Computed values

DFT (PBEsol) gives lead substituting for nickel (site 2 of 2) in T′-Ni3La4O8 (on 1 of 6 sublattice sites) (remark: doubtful) a density of states within about 0.4 eV of the Fermi level of 0.233 states/eV per atom, a spin polarisation near the Fermi level of -8.20 %, a net spin moment of the cell of 1.074 μB and a largest spin moment on one atom of 0.570 μB.
r2SCAN-L gives phosphorus substituting for boron in Mg2B in C2/m (on 1 of 18 sublattice sites) a density of states within about 0.4 eV of the Fermi level of 0.294 states/eV per atom.
r2SCAN+SOC predicts that Al4AgPd3Y2 in C222 has a density of states within about 0.4 eV of the Fermi level of 0.562 states/eV per atom.
AM05 predicts that a bromine substitutional in gray tin (Sn) (on 1 of 32 sublattice sites) has a density of states within about 0.4 eV of the Fermi level of 0.181 states/eV per atom.
r2SCAN meta-GGA gives a neutral zirconium vacancy (site 1 of 4) in CrZr7N8 in R-3m (48-atom host supercell) a density of states within about 0.4 eV of the Fermi level of 0.270 states/eV per atom, a spin polarisation near the Fermi level of -8.93 %, a net spin moment of the cell of 7.348 μB and a largest spin moment on one atom of 2.409 μB.
r2SCAN meta-GGA predicts that Al3Co2Ti3 in P-62m has a density of states within about 0.4 eV of the Fermi level of 0.531 states/eV per atom.
HSE06 hybrid DFT predicts that TiCoPdGa in I-4m2 has a density of states within about 0.4 eV of the Fermi level of 0.210 states/eV per atom.
HSE06 hybrid DFT predicts that ordered Sr2NiPt3Si1.5Ge2.5 in Fmm2 (remark: doubtful: the cells may differ in a second way, such as a distortion that only some of them made, so their differences needn't come from the stated change) has a density of states within about 0.4 eV of the Fermi level of 0.378 states/eV per atom.
HSE06 hybrid DFT gives calcium substituting for strontium in ZnPtSrBa in R3m (on 1 of 7 sublattice sites) a density of states within about 0.4 eV of the Fermi level of 0.584 states/eV per atom.
r2SCAN meta-GGA predicts that vanadium substituting for molybdenum in Al5Mo in R-3c (on 1 of 8 sublattice sites) has a density of states within about 0.4 eV of the Fermi level of 0.235 states/eV per atom.
DFT (PBEsol) gives lutetium substituting for cadmium in CdO in Fm-3m (25% Lu doping) a density of states within about 0.4 eV of the Fermi level of 0.109 states/eV per atom.
r2SCAN meta-GGA predicts that ZrV6MnFe in Cm has a density of states within about 0.4 eV of the Fermi level of 0.949 states/eV per atom and an energy of mixing from ZrV6Mn2 and ZrV6Fe2 in the C2/m structure of -1.575 meV/atom.
r2SCAN+D3(BJ)-ATM gives antimony substituting for selenium (site 1 of 3) in ordered NbWS2.5Se1.5 in Pm (on 1 of 6 sublattice sites) a density of states within about 0.4 eV of the Fermi level of 0.467 states/eV per atom.
HSE06 hybrid DFT predicts that a neutral aluminum interstitial in Al3MgSr in I-4m2 (45-atom host supercell) has a density of states within about 0.4 eV of the Fermi level of 0.265 states/eV per atom.
HSE06 hybrid DFT predicts that NiZn2O4 in Imma has a density of states within about 0.4 eV of the Fermi level of 0.012 states/eV per atom.
HSE06 hybrid DFT gives AlLu2YN in P4/mmm a density of states within about 0.4 eV of the Fermi level of 0.342 states/eV per atom.